Simulation summary

Q: What does r2SCAN give for PbSi3Ge4 (P3m1)?
A: The ρ<sub>calc</sub> is 5.121 g/cm^3, the mean nearest-neighbour (NN) spacing is 2.451 Å, the length of lattice vector a is 4.028 Å, the lattice parameter c is 13.43 Å and the average of the 4 shortest interatomic distances from the Pb site is 2.631 Å.

Task: estimate the PET-MAD-S 1.6 (machine-learned potential) result for Mg3Te2S (Cc) (+0.75% biaxial strain in the (001) plane).
Answer: volume per atom 29.8 Å3/atom

Q: What does PBEsol give for TiCu2Al3 (P4/mmm)?
A: The calculated E<sub>gap</sub> is 0.00 eV.

Q: What does mBEEF give for AsRhZr (F-43m)?
A: The volume per atom is 18.3 Å3/atom.

Task: estimate the PET-MAD-S 1.6 (machine-learned potential) result for CHf<sub>6</sub> (P-31m).
Answer: shear modulus (VRH average) 69.56 GPa, E<sub>Hill</sub> 169.8 GPa, elastic constant C<sub>11</sub> 198.4 GPa, elastic constant C<sub>12</sub> 56.12 GPa, elastic constant C<sub>13</sub> 44.50 GPa and elastic constant C<sub>33</sub> 223.6 GPa

Task: estimate the PET-OMat-S (machine-learned potential) result for GeLiRuTa (F-43m).
Answer: volume per atom 14.3 Å3/atom

Task: estimate the MACE-MPA-0 (machine-learned potential) result for K3TaSeTe3 (R3m) (+1.6% uniaxial strain along [1-100]).
Answer: lowest Γ-point phonon frequency excluding acoustic modes (imaginary reported as negative) 43.52 1/cm

Q: What does optB88-vdW give for Heusler AlCu<sub>2</sub>Ti?
A: The near-Fermi-level density of states (DOS, window half-width ≈ 0.2 eV) is 0.437 states/eV per atom and the average Fermi velocity is 4.877 10⁵ m/s.

Q: What does PET-MAD-S 1.6 (machine-learned potential) give for CsTlHfF6 (P312)?
A: The bulk modulus is 16 GPa.

Task: estimate the HSE06 result for CsPdH3 (P63/mmc) (remark: without LO-TO splitting).
Answer: top zone-centre optical mode 1450 1/cm

Task: estimate the PBEsol result for Li2Tl2STe3 (C2) (remark: without LO-TO splitting).
Answer: top zone-centre optical mode 392 1/cm

Q: What does r2SCAN give for Ti<sub>4</sub>Zn (I4/mmm) (biaxially strained by -1.2% in the (100) plane)?
A: The calculated E<sub>gap</sub> is 0.00 eV.

Task: estimate the WC result for AuLiS (Cmcm).
Answer: hole effective mass (harmonic mean over directions) 0.553 m0

Q: What does PBEsol give for Ga4N3As (P3m1)?
A: The lowest Γ-point phonon frequency excluding acoustic modes (imaginary reported as negative) is 49.08 1/cm.

Task: estimate the SCAN+rVV10 result for Ge<sub>2</sub>MoTi<sub>3</sub> (P-3m1) (remark: doubtful: it includes the strain energy of another functional's geometry).
Answer: formation energy per atom -0.59 eV per atom

Task: estimate the PBEsol result for AlC<sub>2</sub>Ti (P4/mmm) (remark: without LO-TO splitting).
Answer: top zone-centre optical mode 599 1/cm

Task: estimate the r2SCAN result for AgTiZr (P4/nmm).
Answer: near-Fermi-level density of states (DOS, window half-width ≈ 0.2 eV) 0.617 states/eV per atom, orientationally averaged unscreened plasma frequency 3.534 eV, free-carrier plasma energy in the ab plane 3.593 eV, unscreened plasma frequency along c 3.414 eV, (ρλ)_avg over directions 16.45 10⁻¹⁶ Ω m² and in-plane ρλ product 15.58 10⁻¹⁶ Ω m²

Q: What does PBEsol give for Ba<sub>2</sub>CuPt (R3m)?
A: The formation energy per atom is -0.41 eV per atom.

Task: estimate the r2SCAN+D3(BJ)-ATM result for CNb<sub>3</sub> (Cmcm).
Answer: near-Fermi-level density of states (DOS, window half-width ≈ 0.2 eV) 0.440 states/eV per atom

Task: estimate the r2SCAN result for AlGa<sub>2</sub>InO<sub>6</sub> (R-3) (biaxially strained by +1.5% in the (0001) plane).
Answer: static dielectric constant ε<sub>0</sub> 14.1

Task: estimate the r2SCAN+SOC result for Au<sub>2</sub>Ga<sub>2</sub>HfIr<sub>2</sub>Ti (P-4m2).
Answer: near-Fermi-level density of states (DOS, window half-width ≈ 0.2 eV) 0.452 states/eV per atom

Q: What does SevenNet-0 (machine-learned potential) give for In<sub>3</sub>Ti<sub>4</sub> (P6/mmm)?
A: The elastic constant C<sub>44</sub> is 53.65 GPa, the Poisson's ratio ν<sub>H</sub> in the Hill approximation is 0.310, the isotropic aggregate V<sub>P</sub> is 5.664 km s⁻¹, the isotropic aggregate V<sub>S</sub> is 2.974 km s⁻¹ and the Debye temperature Θ<sub>D</sub> from the average sound velocity is 367.7 K.

Q: What does PBEsol+D3(BJ) give for CsH<sub>4</sub>N<sub>2</sub>Rb (Pm)?
A: The calculated E<sub>g</sub> (direct) is 1.931 eV.

Q: What does HSE06 give for ZrRh2Li (P4/mmm)?
A: The bulk modulus is 154 GPa.